DFT results

Formula	Case	Theory	Remark	Thermodynamically stable charge state for all Fermi levels in the gap of amorphous In3GaZn2O8 [e]
a-HfO2/a-In3GaZn2O8 interface with a nearby oxygen vacancy	5.5 Å into the amorphous HfO2 from interface 1, at a site bonded to 4 Hf	TASK	one site in one model; shallow levels aren't counted; a nearby site is lower; a lower state of another sort isn't counted; a lower structure may be missing	2
a-Al2O3/a-In3GaZn2O8 interface with a nearby oxygen vacancy	1.4 Å into the amorphous Al2O3 from interface 2, at a site bonded to 3 Al	DFT (r2SCAN)	one site in one model; shallow levels aren't counted; a nearby site is lower; a lower state of another sort isn't counted; includes a wider rearrangement of the stack; a lower structure may be missing	2